Calculated properties

## CaTa2Ir2 [I4/mmm]
DFT (r2SCAN) results
absorption of a small sphere in water (400 to 700 nm): 14 μm²/μm³
absorption of a small sphere in water (700 to 1350 nm): 7.8 μm²/μm³

## Nb6MoPt [#200]
DFT (r2SCAN) results
absorption of a small sphere in water (400 to 700 nm): 11 μm²/μm³
absorption of a small sphere in water (700 to 1350 nm): 2.8 μm²/μm³

## SrIr2Zn3 [#63]
DFT (r2SCAN) results
absorption of a small sphere in water (400 to 700 nm): 24 μm²/μm³
absorption of a small sphere in water (700 to 1350 nm): 6.5 μm²/μm³

## Sr2Ir4Sn3Sb [#115]
DFT (r2SCAN) results
absorption of a small sphere in water (400 to 700 nm): 24 μm²/μm³
absorption of a small sphere in water (700 to 1350 nm): 4.8 μm²/μm³

## NaDyPd6O8 [#200]
DFT (r2SCAN) results
absorption of a small sphere in water (400 to 700 nm): 17 μm²/μm³
absorption of a small sphere in water (700 to 1350 nm): 4.9 μm²/μm³

## YInBi [#139]
r2SCAN+rVV10 results
absorption of a small sphere in water (400 to 700 nm): 15 μm²/μm³
absorption of a small sphere in water (700 to 1350 nm): 4.4 μm²/μm³

## Sr2YPt4Sn3 [#115]
DFT (r2SCAN) results
absorption of a small sphere in water (400 to 700 nm): 23 μm²/μm³
absorption of a small sphere in water (700 to 1350 nm): 8.3 μm²/μm³

## Ti3Ta2Nb2 [#12]
DFT (r2SCAN) results
absorption of a small sphere in water (400 to 700 nm): 16 μm²/μm³
absorption of a small sphere in water (700 to 1350 nm): 4.0 μm²/μm³

## SrRh2Zn5 [#71]
DFT (r2SCAN) results
absorption of a small sphere in water (400 to 700 nm): 25 μm²/μm³
absorption of a small sphere in water (700 to 1350 nm): 5.2 μm²/μm³

## CaRuB [#187]
DFT (r2SCAN) results
absorption of a small sphere in water (400 to 700 nm): 16 μm²/μm³
absorption of a small sphere in water (700 to 1350 nm): 7.7 μm²/μm³

## Sc6Ru2Bi [Immm]
DFT (r2SCAN) results
absorption of a small sphere in water (400 to 700 nm): 14 μm²/μm³
absorption of a small sphere in water (700 to 1350 nm): 5.0 μm²/μm³

## YAg2Sn [Pmmn]
DFT (r2SCAN) results
absorption of a small sphere in water (400 to 700 nm): 19 μm²/μm³
absorption of a small sphere in water (700 to 1350 nm): 5.1 μm²/μm³

## NbCuGeSi [#129]
DFT (r2SCAN) results
absorption of a small sphere in water (400 to 700 nm): 9.4 μm²/μm³
absorption of a small sphere in water (700 to 1350 nm): 3.1 μm²/μm³

## Pd2In [#62]
DFT (r2SCAN) results
absorption of a small sphere in water (400 to 700 nm): 24 μm²/μm³
absorption of a small sphere in water (700 to 1350 nm): 4.4 μm²/μm³

## Mg4TaPd15 [#123]
DFT (r2SCAN) results
absorption of a small sphere in water (400 to 700 nm): 15 μm²/μm³
absorption of a small sphere in water (700 to 1350 nm): 5.4 μm²/μm³

## Zr3Zn11 [#71]
DFT (r2SCAN) results
absorption of a small sphere in water (400 to 700 nm): 15 μm²/μm³
absorption of a small sphere in water (700 to 1350 nm): 5.6 μm²/μm³

## NiAu2Zn [#225]
DFT (r2SCAN) results
absorption of a small sphere in water (400 to 700 nm): 21 μm²/μm³
absorption of a small sphere in water (700 to 1350 nm): 5.2 μm²/μm³

## LaY3Mg2 [P4/mmm]
DFT (r2SCAN) results
absorption of a small sphere in water (400 to 700 nm): 19 μm²/μm³
absorption of a small sphere in water (700 to 1350 nm): 6.3 μm²/μm³

## Zr3Ni2PtZn3 [#189]
DFT (r2SCAN) results
absorption of a small sphere in water (400 to 700 nm): 13 μm²/μm³
absorption of a small sphere in water (700 to 1350 nm): 6.4 μm²/μm³

## InSnSe [#139]
r2SCAN+rVV10 results
absorption of a small sphere in water (400 to 700 nm): 17 μm²/μm³
absorption of a small sphere in water (700 to 1350 nm): 5.4 μm²/μm³

## Co2Ir [P6/mmm]
DFT (r2SCAN) results
absorption of a small sphere in water (400 to 700 nm): 9.3 μm²/μm³
absorption of a small sphere in water (700 to 1350 nm): 3.4 μm²/μm³

## CaCu6In6 [#71]
DFT (r2SCAN) results
absorption of a small sphere in water (400 to 700 nm): 13 μm²/μm³
absorption of a small sphere in water (700 to 1350 nm): 3.6 μm²/μm³

## PtPb4 [P4/nbm]
DFT (r2SCAN) results
absorption of a small sphere in water (400 to 700 nm): 15 μm²/μm³
absorption of a small sphere in water (700 to 1350 nm): 2.9 μm²/μm³

## SrCo2Al9 [#141]
DFT (r2SCAN) results
absorption of a small sphere in water (400 to 700 nm): 11 μm²/μm³
absorption of a small sphere in water (700 to 1350 nm): 3.9 μm²/μm³

## Sc2SbTe [#166]
r2SCAN+rVV10 results
absorption of a small sphere in water (400 to 700 nm): 13 μm²/μm³
absorption of a small sphere in water (700 to 1350 nm): 11 μm²/μm³

## HoHg3 [#194]
DFT (r2SCAN) results
absorption of a small sphere in water (400 to 700 nm): 20 μm²/μm³
absorption of a small sphere in water (700 to 1350 nm): 3.1 μm²/μm³

## La2NiRhBi4 [#115]
r2SCAN+rVV10 results
absorption of a small sphere in water (400 to 700 nm): 21 μm²/μm³
absorption of a small sphere in water (700 to 1350 nm): 6.5 μm²/μm³

## Pt6Sn2B [#12]
DFT (r2SCAN) results
absorption of a small sphere in water (400 to 700 nm): 12 μm²/μm³
absorption of a small sphere in water (700 to 1350 nm): 4.3 μm²/μm³

## MgRuP [#62]
DFT (r2SCAN) results
absorption of a small sphere in water (400 to 700 nm): 12 μm²/μm³
absorption of a small sphere in water (700 to 1350 nm): 5.7 μm²/μm³

## Sr6Ag2Al [#69]
DFT (r2SCAN) results
absorption of a small sphere in water (400 to 700 nm): 51 μm²/μm³
absorption of a small sphere in water (700 to 1350 nm): 7.6 μm²/μm³

## Sc2Pt4AlSi [#38]
DFT (r2SCAN) results
absorption of a small sphere in water (400 to 700 nm): 12 μm²/μm³
absorption of a small sphere in water (700 to 1350 nm): 5.1 μm²/μm³

## YNiSn3 [I4mm]
DFT (r2SCAN) results
absorption of a small sphere in water (400 to 700 nm): 12 μm²/μm³
absorption of a small sphere in water (700 to 1350 nm): 3.2 μm²/μm³